Computed values

| Crystal | Space group | Case | Method | Remark | Result | experiment |
|---|---|---|---|---|---|---|
| O32 Re1 Zr15 | P1, no. 1 | - | HSE06 hybrid DFT | - | computed band gap 3.2 eV | - |
| Nb7 Rh1 (01-12) surface | R-3m, no. 166 | - | r2SCAN meta-GGA | on (01−12), with the saddle 2.37 eV below the gas | r²SCAN barrier height E_b for dissociative chemisorption of gaseous N2 0.00 eV | - |
| Be1 Hg3 S4 (102) surface | I-42m, no. 121 | - | r2SCAN+rVV10 | - | specific surface energy 0.4 J/m² | - |
| LaPdAs | P63/mmc | (10-12) surface | DFT (PBEsol) | - | specific surface energy 1.0 J/m² | - |
| Na2 O3 V1 | C2/m, no. 12 | - | r2SCAN meta-GGA | - | modulus of elasticity in shear 65 GPa; elastic modulus 160 GPa | - |
| Li2 O9 Ti4 (0001) surface | P-3c1, no. 165 | - | r2SCAN meta-GGA | - | specific surface energy 1.1 J/m² | - |
| Bi1 Fe7 O32 P8 | P1, no. 1 | - | r2SCAN+U | - | bulk modulus 8 GPa | - |
| OsAl | Pm-3m | (211) surface | r2SCAN meta-GGA | - | specific surface energy 2.7 J/m² | - |
| Cd1 Hg2 S1 Se2 | P3m1, no. 156 | - | r2SCAN+rVV10 | - | enthalpy of formation -0.4 eV/atom | - |
| B1 Ta1 W1 (111) surface | Cmcm, no. 63 | - | the study of adsorption in HSE06 (starting from r2SCAN's structures) | - | E_ads(O) from HSE06 -1.913 eV | - |
| O5 P1 Sb1 | C2/c, no. 15 | - | r2SCAN+rVV10 | - | enthalpy of formation -2.0 eV/atom | - |
| TlS | R-3m | - | r2SCAN meta-GGA | - | enthalpy of formation -0.3 eV/atom | TlS (I4/mcm): formation enthalpy = -52.72 kJ/mol (298 K) |